Simulation summary

Task: estimate the r2SCAN+rVV10//rev-vdW-DF2 result for the Rh(CH2CHCH2)3 + O → Rh(CH2CHCH2)2 + CH2CH(CH2)O reaction with all species adsorbed on Rh(100) (remark: the same calculation in rev-vdW-DF2 missed its lab check; a bond is so stretched that an adsorbate may be little more than its pieces; the barrier may be far too high, as the path may not begin at the reactant's lowest pose; the path may not begin at the reactant's pose; DFT didn't follow the whole path).
Answer: activation energy relative to the separately adsorbed reactants 1.18 eV

Q: What does RPBE//rev-vdW-DF2 give for the Langmuir–Hinshelwood step ZnI(a) + H(a) → Zn(a) + HI(a) on the (111) face of Cu (remark: an adsorbate has partly split; only an estimate, as no saddle converged)?
A: The activation energy relative to the separately adsorbed reactants is 1.43 eV.

Q: What does rev-vdW-DF2 give for the reaction of adsorbed ZrBr4 with adsorbed AlCl3 to adsorbed AlBrCl3 and adsorbed ZrBr3 on Al-terminated D0₂₃-ZrAl3(110) (remark: this method missed its lab check; a lower path, on which other bonds change too, may exist; a reactant or product has no intact minimum)?
A: The activation energy relative to the separately adsorbed reactants is 2.27 eV.

Task: estimate the RPBE//rev-vdW-DF2 result for the reaction Ru(cod)(CO)3* + O* → Ru(cod)(CO)2* + CO2* on Ru(0001) precovered with 7.5 O per nm² (1.59 nm² cell, cod: 1,5-cyclooctadiene) (remark: a ligand is bound by another atom than usual; the barrier may be too low, as DFT didn't follow the whole path; DFT didn't follow the whole path).
Answer: activation energy relative to the separately adsorbed reactants 1.94 eV

Task: estimate the rev-vdW-DF2 result for the reaction Cu(hfac)(cod)* + H* → Cu(cod)* + Hhfac* on Al/Cu-terminated θ-CuAl2(101) (Hhfac: hexafluoroacetylacetone (enol), cod: 1,5-cyclooctadiene, hfac: hexafluoroacetylacetonate) (remark: this method missed its lab check; the saddle is only one stage's, and another may be higher; a lower path, on which other bonds change too, may exist; a much lower path may exist; DFT didn't follow the whole path).
Answer: activation energy relative to the separately adsorbed reactants 2.34 eV

Task: estimate the optB88-vdW//rev-vdW-DF2 result for the ALD surface step Ir(CH2CHCH2)3* + O* → Ir(CH2CHCH2)2(CH2CHCH)* + OH* on Ir(111) with 5.0 nm⁻² of preadsorbed O (1.61 nm² cell) (remark: the same calculation in rev-vdW-DF2 missed its lab check on clean surfaces' barriers; the barrier may be too high, as the path starts above the reactants' lowest state).
Answer: activation energy relative to the separately adsorbed reactants 1.20 eV

Q: What does rev-vdW-DF2 give for the surface step H2* + I* → HI* + H* on the mixed Al/Sc-terminated Al3Sc(111) surface carrying 6.0 preadsorbed I per nm² (1.16 nm² cell) (remark: this method missed its lab check on clean surfaces' barriers; the barrier may be too high, as the path starts above the reactants' lowest state)?
A: The activation energy relative to the separately adsorbed reactants is 1.11 eV and the E_TS − E(separately adsorbed products) is 0.44 eV.

Q: What does r2SCAN+rVV10//rev-vdW-DF2 give for the elementary step RuH2* + H* → RuH* + H2* on Al/Ru-terminated RuAl(110) (remark: the same calculation in rev-vdW-DF2 missed its lab check; the energy of spin polarization is rev-vdW-DF2's; probably too high; only an estimate, as no saddle converged; the slab's lower magnetic state isn't used)?
A: The activation energy relative to the separately adsorbed reactants is 1.68 eV.